Calculated properties

r²SCAN+U predicts that K3U4O13 (I4mm) has a formation energy from the elements of -2.98 eV per atom.
Slack's formula on r²SCAN's elastic constants predicts that tetragonal Cu2ZnGeS4 (P-42c) has a lattice thermal conductivity estimated with the Slack equation at 300 K of 3.1 W m⁻¹ K⁻¹.
PBE gives monoclinic AuIrF8 (C2/m) a ρ of 5.05 g/cm3, a decomposition energy ΔEd (compound minus competing phases) of 67 meV/atom and an energy of cohesion of 3.22 eV per atom.
r²SCAN+rVV10 predicts that K2Ti6O13 (C2/m) has a ρ of 3.35 g/cm3.
PBE predicts that orthorhombic ZrIr (Cmcm) has a modulus of rigidity (G) of 64.6 GPa and an E-modulus of 174 GPa.
r2SCAN gives rhombohedral Lu2Ni14As3 (R-3m) a net magnetization of 0.00 μB per atom.
r2SCAN predicts that cubic Gd3Au3Bi4 (I-43d) has a formation energy from the elements of -0.75 eV per atom.
r²SCAN+rVV10 gives hexagonal LuPtSn (P-62m) a compression modulus of 131 GPa.